Calculated properties

Q: What does r2SCAN and r2SCAN+rVV10 give for SnInO2F (P4mm, #99)?
A: The refractive index for light polarized perpendicular to the c axis is 2.146 and the index of refraction for c-polarized light is 2.064.

Q: What does DFT (r2SCAN) give for Mg3Sr4F14 (P-62m, #189)?
A: The refractive index for light polarized perpendicular to the c axis is 1.475 and the index of refraction for c-polarized light is 1.466.

Q: What does DFT (r2SCAN) give for Ga2ZnTe2S2 (P1, #1)?
A: The index of refraction (polarization at polar angle 84° from z, azimuth −178° from x) is 2.633, the index of refraction (polarization at polar angle 56° from z, azimuth 87° from x) is 2.704 and the index of refraction (polarization at polar angle 35° from z, azimuth −80° from x) is 2.824.

Q: What does DFT (r2SCAN) give for ZnCd2Te2Se (Cmc21, #36)?
A: The refractive index for light polarized along the a axis is 2.692, the refractive index for polarisation parallel to the b-axis is 2.663 and the index of refraction for c-polarized light is 2.672.